DFT results

crystal; case; functional; remark; molecular adsorption energy (negative if bound) [eV]
clean Ru(0001); "bis(ethylcyclopentadienyl)ruthenium adsorbed on a full inhibitor layer of 1-octanethiol (bound by OctSH → C8H17S* + ½ H2; 5.7 per nm²), 1.57 nm² cell"; optB88-vdW//r2SCAN+rVV10; not checked against measurements; -0.61
bare W(110); "(cyclopentadienyl)tris(dimethylamido)zirconium adsorbed on a full inhibitor layer of butanethiol (bound by BuSH → C4H9S* + ½ H2; 6.1 per nm²), less one molecule per cell,, 1.48 nm² cell"; rev-vdW-DF2//r2SCAN+rVV10; "not checked against measurements; the reference layer relaxed to a lower form"; -0.55
(2×1)-reconstructed Si(100) with each dimer capped by one NH2 and one H (NH2 groups all on the same side of the row); "MoO2Cl2 adsorbed on a full inhibitor layer of butanethiol (bound by BuSH + NH2* → C4H9S* + NH3; 3.4 per nm²), less one molecule per cell,, 1.18 nm² cell"; HSE06-D3(BJ)//r2SCAN+rVV10; not checked against measurements; -1.33
clean TiN(100) surface; "dicarbonyl(methylcyclopentadienyl)(nitrosyl)molybdenum adsorbed on a full inhibitor layer of aniline (bound by aniline → C6H6N* + ½ H2; 4.5 per nm²), 1.78 nm² cell"; r2SCAN+rVV10; "not checked against measurements; its electronic state is in doubt"; -0.52
bare cubic-phase TaN(100) with a distortion; (benzene)(1,3-cyclohexadiene)ruthenium adsorbed, 1.54 nm² cell; rev-vdW-DF2//r2SCAN+rVV10; "not checked against measurements; a structure isn't fully relaxed; crowded by its periodic images; its electronic state is in doubt; the adsorbed molecule has a nearly broken bond; the ideal slab's distortion is peculiar to this cell"; -2.72
amorphous MoO3 with 4.1 OH per nm² (a model of molybdenum's native oxide); "MoCl5 adsorbed on a full inhibitor layer of butylphosphonic acid (bound by BuPO3H2 + OH* → PC4H10O3* + H2O; 3.4 per nm²), 1.46 nm² cell"; optB88-vdW//r2SCAN+rVV10; "not checked against measurements; includes a rearrangement of the surface; one patch of a glass that a learned potential made"; -1.28
a-SiO2 (4.1 OH/nm²); tris(methylcyclopentadienyl)yttrium adsorbed, 1.45 nm² cell; ωB97M-V//r2SCAN+rVV10; "not checked against measurements; one patch of a glass that a learned potential made; the slab has a lower form"; -1.54
m-HfO2(-111) with surface hydroxyls present as bridging OH (2.3 nm⁻²) and terminal OH (2.3 nm⁻²); "bis(ethylcyclopentadienyl)ruthenium adsorbed on a full inhibitor layer of (dimethylamino)trimethylsilane (bound by SiMe3(NMe2) + H* → SiC3H9* + C2H7N; 3.1 per nm²), 1.31 nm² cell"; r2SCAN+rVV10; "not checked against measurements; crowded by its periodic images"; -0.65
Mo(110), with half a layer of O in threefold hollows (2×1); "MoO2Cl2 adsorbed on a full inhibitor layer of aniline (bound by aniline → C6H6N* + ½ H2; 3.9 per nm²), less one molecule per cell,, 1.82 nm² cell"; rev-vdW-DF2//r2SCAN+rVV10; not checked against measurements; -1.61
clean Cu(111); "bis(ethylcyclopentadienyl)ruthenium adsorbed on a full inhibitor layer of imidazole (bound by imidazole → C3H3N2* + ½ H2; 6.1 per nm²), 1.48 nm² cell"; r2SCAN+rVV10; not checked against measurements; -0.68
bare C54-TiSi2(001); "H2 adsorbed on a full inhibitor layer of trimethoxy(propyl)silane (bound by Si(nPr)(OMe)3 → SiC5H13O2* + CH3O*; 1.3 per nm²), 1.57 nm² cell"; rev-vdW-DF2//r2SCAN+rVV10; "r2SCAN+rVV10 missed its lab check on layers' densities and losses; the slab has a lower form"; -0.35
AlN(0001), with NH2 on three in four of the top Al atoms and NH3 on the rest, carrying the product of N-H* + Ru(EtCp)(NC4H4) → N-Ru(EtCp)* + pyrrole; H2 adsorbed, 1.00 nm² cell; r2SCAN+rVV10; "not checked against measurements; the polar slab has an unscreened field; the precursor's own reaction is doubtful"; -0.08
amorphous Si3N4 with 4.3 NH2 and 4.3 NH per nm²; "Mo(C6H6)2 adsorbed on a full inhibitor layer of acetylacetone (enol) (bound by Hacac + NH2* → C5H7O2* + NH3; 3.4 per nm²), less one molecule per cell,, 1.16 nm² cell"; optB88-vdW//r2SCAN+rVV10; "not checked against measurements; a structure isn't fully relaxed; one patch of a glass that a learned potential made; the slab has a lower form"; -0.91
amorphous Al2O3 with 7.2 OH per nm²; "H2 adsorbed on a full inhibitor layer of butyl(dimethylamino)dimethylsilane (bound by SiMe2(nBu)(NMe2) + H* → SiC6H15* + C2H7N; 2.7 per nm²), 1.11 nm² cell"; HSE06-D3(BJ)//r2SCAN+rVV10; "r2SCAN+rVV10 missed its lab check on layers' densities and losses; one patch of a glass that a learned potential made; the slab has a lower form"; -0.08
Co(0001) slab carrying a complete H adlayer in the fcc hollows; MoCl5 adsorbed, 0.84 nm² cell; r2SCAN+rVV10; "not checked against measurements; a structure isn't fully relaxed; the adsorbed molecule has a nearly broken bond"; -0.93